First-principles data

| Formula | System | Theory | Bader charge of Sc (ground state) [e] | Change in the Bader charge of Sc (from the perfect crystal) [e] |
|---|---|---|---|---|
| cubic Sc2O3 | Zr_Sc-Zr_Sc associate, charge 0, on the Sc site with 6 O at 2.08 to 2.16 Å, atom: Sc with 6 O at 2.08 to 2.32 Å, 3.4 Å from the defect | DFT (r2SCAN) | 1.96 | -0.11 |